DFT results

Crystal; Case; Functional; Remark; Result
amorphous InGaZnO4 cooled from the melt at 3 K/ps; "In atom (neighbours O at 2.10, 2.15, 2.23, 2.32 and 2.50 Å; H at 1.77 Å; nearest metal Zn at 2.78 Å; 1.77 Å from the defect) at an O vacancy holding one H (charge -1; as H on metal; the missing O was bonded to 2 In and 1 Ga; nearest metals Ga at 1.7 Å, In at 1.8 Å, In at 2.2 Å, Ga at 3.3 Å and Zn at 3.5 Å)"; LAK ΔSCF on r2SCAN geometries; "not checked against measurements; a learned potential made the glass; it may ionize in a larger cell; metals trap two of the electrons, and in HSE06 such forms are almost never as stable as charge +1; without the cell's charged background, about 0.2 eV higher per unit of positive charge"; In 3d core-level binding energy shift relative to the In average in the defect-free film -0.31 eV
bixbyite In2O3; platinum incorporated on the indium sublattice (Pt_{In}), charge +1, on the In site with 6 O at 2.18 Å, atom: In with 6 O at 2.12 to 2.22 Å, 3.8 Å from the defect; HSE06 ΔSCF on r2SCAN geometries; such values missed their lab check, which had only other elements; "In 3d core-level shift relative to the same site in the perfect crystal 0.36 eV; In 3d core-level binding energy shift relative to the average over In sites in the perfect crystal 0.37 eV"